First-principles data

- Ho2C2Te (C2/c): r2SCAN meta-GGA theoretical density 8.11 g/cm3, decomposition energy (negative if stable) -22 meV per atom, D(EF) 0.19 per eV per atom
- KAg3TeSe (C2/m): r2SCAN+rVV10 atomic volume 25.5 Å³/atom
- Mg2CdZn2Se5(10-2) surface (C2): r2SCAN meta-GGA surface energy per unit area 0.46 J m⁻²
- SrPdTeO6 (P312): DD-RSH-CAM with spin-orbit coupling theoretical energy by which the lowest direct gap exceeds the band gap with the DD-RSH-CAM functional 0.05 eV
- SrPd2Bi2(100) surface (P2_1/m): r2SCAN+rVV10 E_vac − EF 3.97 eV
- Ag2BeSiTe4 (I-4): derived from AMSET without the carriers' screening of phonons (r2SCAN's bands fitted to HSE06's, with spin-orbit coupling), and from the phonons' Boltzmann equation (r2SCAN) ZT_max (p-type, T = 900 K, κph scaled from 300 K) 1.751
- BaAu3Cd2 (Cmcm), (021) surface: r2SCAN meta-GGA surface energy per unit area 0.71 J m⁻²
- CaPdIn4 (Pmma): r2SCAN meta-GGA K0 58 GPa
- Mn3Se2S4 (Pbca): r2SCAN meta-GGA modulus of rigidity 36 GPa, modulus of elasticity in tension 90 GPa
- Au2Cd3 (I4/mmm): r2SCAN meta-GGA theoretical density 12.58 g/cm3, decomposition energy (negative if stable) 48 meV per atom, cohesive energy of the solid 2.17 eV/atom, D(EF) 0.27 per eV per atom
- strontium pyroniobate (Sr2Nb2O7) (Cmc2_1): r2SCAN meta-GGA magnetic moment per atom 0.00 μB/atom
- BaCa2Sb2 (P-3m1): r2SCAN+rVV10 theoretical density 3.98 g/cm3, decomposition energy (negative if stable) -34 meV per atom, cohesive energy of the solid 3.73 eV/atom
- HgZnS2 (P-4m2): HSE06 hybrid DFT theoretical minimum direct band gap 1.57 eV
- MgZnS2 (I-42d): HSE06 hybrid DFT theoretical minimum direct band gap 3.89 eV, theoretical density 2.99 g/cm3, decomposition energy (negative if stable) 19 meV per atom
- TlCu4Se3 (P4/mmm): r2SCAN meta-GGA formation energy per atom -0.24 eV/atom
- Ra4Al2O7 (P2_1/c): r2SCAN meta-GGA formation energy per atom -2.98 eV/atom
- TiAl3C3 (P63/mmc): r2SCAN meta-GGA magnetic moment per atom 0.00 μB/atom
- In2Si2O7 (C2/m): r2SCAN with the gap of HSE06, with independent particles largest principal value of the long-wavelength refractive index n∞ 1.77, single-oscillator energy E0 11.3 eV
- Be2Si2Sb3P (C2): r2SCAN meta-GGA formation energy per atom -0.06 eV/atom
- RhSbAs (P2_1/c): r2SCAN meta-GGA theoretical band gap 0.40 eV; vs expt.: band gap = 0.4 eV (ceramic, 300 to 500 K, thermal gap, approximate, resistivity vs temperature)
- Sr2Zn3Ge (Cm): r2SCAN meta-GGA formation energy per atom -0.40 eV/atom
- BaGa2SiS6 (P1): r2SCAN meta-GGA magnetic moment per atom 0.00 μB/atom
- Co3In2O8 (C2/m): r2SCAN meta-GGA modulus of rigidity 76 GPa, modulus of elasticity in tension 203 GPa
- MgHg4Te5 (I-4m2): Boltzmann equation in the hybrid HSE06 coherence fraction κC/κL at 300 K (HSE06, BTE) 7.61 %, average phonon broadening relative to mode frequency at 300 K from the BTE with the HSE06 hybrid functional 4.68 %